Computed values

- L12 TiAl$_3$ (space group Pm-3m), Ir$_\text{Ti}$, doped with 11.1% iridium: r2SCAN density of states within about 0.4 eV of the Fermi energy 0.472 states/eV per atom
- Pt$_3$Ag$_2$ (space group R-3m): optB88-vdW density of states within about 0.4 eV of the Fermi energy 0.817 states/eV per atom
- Hf$_6$PtAl$_2$ (space group P-62m), Cd$_\text{Al}$, substitution level 1/6: PBEsol density of states within about 0.4 eV of the Fermi energy 0.910 states/eV per atom
- Nb$_6$FeSn$_2$ (space group P31m), Cd$_\text{Sn}$, substitution level 1/6: mBEEF density of states within about 0.4 eV of the Fermi energy 0.792 states/eV per atom